La2Ir3PdAl4 [P-4m2, No. 115], Pt atom occupying a Pd lattice site (Pt_{Pd}), 1 in every 4 substituted; PBEsol; density of states within about 0.4 eV of the Fermi level 0.630 states/eV per atom
SrPtGa [P-6m2, No. 187], Hg atom occupying a Ga lattice site (Hg_{Ga}), 1 in every 8 substituted; SCAN; density of states within about 0.4 eV of the Fermi level 0.543 states/eV per atom
Ir3NiSi2 [P-4m2, No. 115]; LDA; density of states within about 0.4 eV of the Fermi level 0.644 states/eV per atom
Ba2AuIn3Al4 [P-4m2, No. 115]; vdW-DF3-opt1; density of states within about 0.4 eV of the Fermi level 0.369 states/eV per atom
Ca4Sn2N [I4_1/amd, No. 141]; HSE06; density of states within about 0.4 eV of the Fermi level 0.389 states/eV per atom
Pd5Ag2Bi [C2/m, No. 12], neutral Pd on the Bi site (Pd_{Bi}), 32-atom simulation cell; HSE06; density of states within about 0.4 eV of the Fermi level 0.325 states/eV per atom
Zr2In [Cmcm]; PBEsol; density of states within about 0.4 eV of the Fermi level 1.014 states/eV per atom; shear modulus (Hill average) 50.92 GPa; Young's modulus (Hill average) 132.1 GPa; Poisson's ratio (Hill average) 0.297; longitudinal speed of sound in a polycrystal 4.812 km/s; transverse speed of sound in a polycrystal 2.587 km/s
SrAu10Zn2 [P-1], neutral Zn-on-Au antisite (14-fold site), 26-atom cell; HSE06; density of states within about 0.4 eV of the Fermi level 0.244 states/eV per atom